Calculated properties

SG4 predicts that PtY2 (space group Pnma) has an average DOS within approximately ±0.4 eV of the Fermi level of 0.945 states/eV per atom.

rMS-RPBEl predicts that Ni12Zr2Si7 (space group P-3) ((11-20)-plane biaxial strain: -3.6%) has an average DOS within approximately ±0.4 eV of the Fermi level of 0.474 states/eV per atom.